Computed values

Within RPBE, the Si-site vacancy at the Si-terminated surface of the MnP-type RhSi(011) slab (most stable bulk-truncated termination) (remark: not checked against measurements) is found to have an effective energy of formation at 300 °C with respect to the bulk stoichiometric crystal of 1.16 eV.

CH$_3$CHOH on Ru(0001) with preadsorbed ethylbenzene (1.3 molecules/nm²) (1.59 nm² cell, PhEt: ethylbenzene) was studied in rev-vdW-DF2, where its shortest C–Ru bond length between adsorbate and surface equals 2.14 Å, its shortest O–Ru bond length between adsorbate and surface equals 2.25 Å, its length of the longest C-H bond within the adsorbed species equals 1.11 Å, its carbon–carbon bond length in the adsorbate equals 1.52 Å, its r(C–O) within the adsorbate equals 1.49 Å and its r(O–H) within the adsorbate equals 0.99 Å.

Silicon at the antimony position ($\mathrm{Si_{Sb}}$) in B3 aluminum antimonide ([defect] = 1×10²⁰ cm⁻³, q = -1, ignoring scattering from mobile carriers) was studied in r²SCAN + T-matrix and Boltzmann transport (remark: this method missed its lab check on dopants that give free carriers; the defect's scattering is probably a little low), where its phonon thermal conductivity at room temperature with mean free paths limited to 20 nm by boundary scattering equals 4.82 W/m-K, its phonon thermal conductivity at room temperature with mean free paths limited to 100 nm by boundary scattering equals 10.5 W/m-K and its phonon thermal conductivity at room temperature with mean free paths limited to 1000 nm by boundary scattering equals 20.5 W/m-K.

Within ωB97X-D3(BJ), the gas-phase reaction C6H5NH2 + SiH(NH2)3 → H2 + Si(NH2)3(NHC6H5) (second reactant: a molecular model of a hydride on nitride; surface modeled: silicon nitride) is found to have a length of the reacting H–N bond in the first reactant of 1.01 Å, a Mayer bond order of the reacting H-N bond in the first reactant of 0.98, a length of the reacting Si–H bond in the second reactant of 1.49 Å, a Si-H Mayer BO (reacting bond, reactant 2) of 0.95 and a Hirshfeld charge at the Si center of the second reactant of 0.42 e.

the Si$_3$H$_8$ adsorbate on the Si termination of hexagonal MoSi$_2$(10$\bar{1}$1) was studied in rev-vdW-DF2, where its length of the longest Si-H bond within the adsorbed species equals 1.51 Å and its silicon–silicon bond length in the adsorbate equals 2.35 Å.

Iron at the aluminum position ($\mathrm{Fe_{Al}}$) in alpha-alumina (space group R$\bar{3}$c) (defect conc. 1E20/cm3, q = +2, 3 unpaired e⁻, directional avg., excl. free-carrier scattering) was studied in PBEsol (partly with r²SCAN force constants) + T-matrix and Boltzmann transport (remark: the same calculation in r2SCAN missed its lab check on dopants that give free carriers; the defect's scattering is probably a little low; leaves out scattering by the defect's spin or reorientation), where its phonon heat conductivity at a temperature of 200 K equals 54.4 W/m-K, its phonon heat conductivity at a temperature of 400 K equals 22.4 W/m-K and its phonon heat conductivity at a temperature of 600 K equals 14.8 W/m-K.

A Zn atom (neighbours O at 1.90, 2.00, 2.01, 2.10 and 2.49 Å; nearest metal Zn at 2.77 Å; 4.0 Å from the defect) at an O vacancy (charge +1; the missing O was bonded to 2 Ga and 1 Zn; nearest metals Ga at 1.6 Å, Zn at 1.8 Å, Ga at 2.0 Å, Ga at 3.3 Å and Ga at 3.4 Å) in a-In–Ga–Zn–O with cation ratio In:Ga:Zn = 1:1:4 was studied in r2SCAN (remark: not checked against measurements; a learned potential made the glass; it may ionize in a larger cell; the isotropic part lacks core polarization; this form is never the stable one in HSE06), where its A$_{iso}$(⁶⁷Zn) equals 23.5 MHz, its ⁶⁷Zn hyperfine coupling A$_{xx}$ (smallest-magnitude principal value) equals 22.7 MHz, its zinc-67 principal hyperfine parameter A of intermediate magnitude equals 22.9 MHz and its largest-magnitude ⁶⁷Zn A-tensor principal component equals 24.8 MHz.

interstitial H in the SiO$_2$/Si(001) interface region (d = 7.1 Å into Si from interface 1, 2-fold Si coordination for q = +1, 1-fold for q = -1) was studied in r2SCAN (remark: one site in one model; its depth differs with its charge; the same calculation in HSE06 missed its lab check), where its ε(+1/-1) − E$_{VBM}$, Si equals 0.58 eV.

a metal-ferroelectric-metal stack of (001)-oriented P4mm KNbO$_3$ and Pd(001) electrodes at zero bias (17 cation planes thick, ending in KO, fcc Pd strained to fit the film, abrupt single-domain model, planes counted from the interface that the polarization points away from) was studied in r²SCAN+rVV10 (remark: not checked against measurements), where its mean cation Bader charge q$_{Bader}$ in cation plane 7 equals 0.83 e, its mean cation Bader charge q$_{Bader}$ in cation plane 8 equals 2.86 e, its mean cation Bader charge q$_{Bader}$ in cation plane 9 equals 0.83 e, its mean cation Bader charge q$_{Bader}$ in cation plane 10 equals 2.86 e, its mean cation Bader charge q$_{Bader}$ in cation plane 11 equals 0.83 e and its mean cation Bader charge q$_{Bader}$ in cation plane 12 equals 2.86 e.

Within PBEsol, the Al adatom on Al/Lu-terminated C15 Al2Lu(110) (most stable bulk-truncated termination) (remark: not checked against measurements; this ideal face wouldn't be stable in equilibrium) is found to have an effective energy of formation at 300 °C with respect to the bulk stoichiometric crystal of -0.01 eV.

The reaction O-H* + Ru(tmm)(CO)3 → O-Ru(CO)3(tmm·H)* (Ru(tmm)(CO)3 = tricarbonyl(trimethylenemethane)ruthenium) at a full inhibitor layer of butylphosphonic acid (bound by BuPO3H2 + OH* → PC4H10O3* + H2O; 0.7 per nm²) on methylated amorphous SiO$_2$ with 2.8 × 10¹⁴ Si-CH$_3$/cm² and 1.4 × 10¹⁴ OH/cm² (SiOCH model) (cell footprint 1.45 nm²) was studied in r²SCAN+rVV10 (remark: one patch of a glass that a learned potential made; the slab may have a lower form), where its net Bader charge of the reacting O atom at the TS equals -1.47 e, its net Bader charge of the reacting H atom at the TS equals 0.60 e, its net Bader charge of the reacting Ru atom at the TS equals 0.95 e and its net Bader charge of the reacting C atom at the TS equals -0.14 e.

the reaction CH3NH* → CH2NH* + H* on N/Ti-terminated TiN(100) was studied in harmonic transition-state theory on optB88-vdW//rev-vdW-DF2 (remark: the same calculation in rev-vdW-DF2 missed its lab check on barriers), where its log10(k$_1$/s⁻¹), forward step, T = 200 °C equals 2.6, its log10(k$_1$/s⁻¹), forward step, T = 300 °C equals 4.2, its log10(k$_1$/s⁻¹), forward step, T = 400 °C equals 5.4 and its log10 of the reverse rate constant in s⁻¹ at 300 °C, per site at unit coverages equals 12.5.